Calculated properties

InGaAl2N4 (P-42m); PBE0@PBE; calculated band gap: 3.76 eV
Y6InAlN8 (No. 111); HSE06 hybrid DFT; calculated band gap: 1.75 eV
antifluorite disodium selenide (No. 225), -2% uniaxial strain along [001]; HSE06@PBE; calculated band gap: 2.85 eV
cubic SrHfO3 (Pm-3m); GW (G0W0@LDA); calculated band gap: 5.81 eV [measured: band gap 6.1 eV (cubic perovskite)]
TaSbI (No. 187); PBE+D3(BJ); calculated band gap: 0.00 eV
CrO3 (Ama2), +1.5% uniaxial strain along [001], other dimensions held; PBE+D3(BJ); calculated band gap: 1.96 eV [measured: unstrained CrO3 (Ama2): optical gap 2.0 eV]
rock-salt vanadium(IV) carbide (No. 225), at 10 GPa; DFT (PBEsol); calculated band gap: 0.00 eV [measured: VC (NaCl type, Fm-3m) at ambient pressure: band gap 0 eV (a metal, no gap)]
zinc-blende BP (F-43m); r2SCAN meta-GGA; calculated band gap: 1.44 eV [measured: band gap 2.1 eV (indirect)]
Zr2Rh4AlSb (No. 166); HSE06 hybrid DFT; calculated band gap: 0.00 eV
Mo2SSe2Te (No. 156); HSE06@PBE; calculated band gap: 0.81 eV
LiIn (No. 123); revPBE; calculated band gap: 0.00 eV
4H-zinc(II) sulfide (No. 186), -3% biaxial strain in the (0001) plane; GLLB-SC; calculated band gap: 3.51 eV [measured: unstrained ZnS (4H, P63mc): band gap 3.85 eV]